We ran r²SCAN on a (110)-oriented surface of cubic AuSnTm (space group F-43m, no. 216) (4.7 Å film) and found that its magnetic moment is 0.57 μ_B/atom.
When Ta_{Ca} in lakargiite (CaO3Zr) (25% Ta) is calculated with GAM, the total spin magnetic moment of the cell is 0.958 μB and the largest atomic spin magnetic moment is 0.435 μB.
When a (100)-oriented surface of tetragonal Br2Cl4Cs2Sn (space group I4/mmm, no. 139) (7.5 Å film) is calculated with LDA, the conduction band minimum below the vacuum level is 4.58 eV.
We ran r²SCAN on orthorhombic BeSe2Zn (space group Pmc21, no. 26) and found that its formation energy from the elements is -0.87 eV/atom.
When Zn_{Ge} (next to 2 Ge and 8 Hf) in monoclinic Ge3Hf4Mo (space group C2/c, no. 15) (1 in 12) is calculated with r²SCAN, the cell parameter a is 11.68 Å, the b-axis lattice constant is 10.42 Å, the c is 5.266 Å, the mean dopant–neighbour distance over the 10 closest atoms is 2.737 Å and the atomic volume change ΔΩ/Ω_0 is 0.031 %.
We ran WC on the (010) surface of RhCo4Pt3 (space group C2/m) (4.0 Å film) (remark: doubtful: it includes the strain energy of another functional's geometry) and found that its surface energy per unit area is 2.71 J/m².
We ran GGA-PBEsol on tetragonal Ga2In4LaPd (space group P4/mmm, no. 123) and found that its N(E) within ~0.4 eV of E_F is 0.315 states/eV per atom.
We ran LDA on Ga4TeSeS2 (space group Cm) and found that its formation energy from the elements is -0.54 eV/atom.
When trigonal Ge7Ti10 (space group P-31m, no. 162) is calculated with vdW-DF3-opt2, the N(E) within ~0.4 eV of E_F is 0.757 states/eV per atom.
When monoclinic Al3Ni2Ru3Ti2 (space group C2/m, no. 12) is calculated with GGA-PBEsol (remark: without LO-TO splitting), the ω_max(Γ) is 360 cm-1.
We ran HSE on neutral v_{Rh} (11-fold site) in triclinic Ga2Mg5Rh4 (space group P-1, no. 2) (33-atom cell, from the pure elements) (remark: doubtful: it includes the strain energy of another functional's geometry) and found that its E_f is 2.23 eV.
When a neutral La-on-Pt antisite (4-fold site) in La2IrPt3Si4 (space group P-4m2) (40-atom cell) is calculated with r²SCAN, the N(E) within ~0.4 eV of E_F is 0.418 states/eV per atom.
When monoclinic I2SeSr2 (space group C2/m, no. 12) is calculated with MACE-MPA-0+D3(BJ) (machine-learned potential), the cell volume per atom is 37.6 Å3/atom.
When tetragonal SrTe3 (space group P-421m, no. 113) is calculated with PBEsol+D3(BJ), the formation energy from the elements is -0.91 eV/atom.
We ran HISS+SOC on a (101)-oriented surface of tetragonal BeCu2I4 (space group I-42m, no. 121) (10.5 Å film) and found that its calculated band gap is 4.28 eV.
When tetragonal Br4CsH2K (space group I422, no. 97) is calculated with GGA-PBEsol, the formation energy from the elements is -1.16 eV/atom.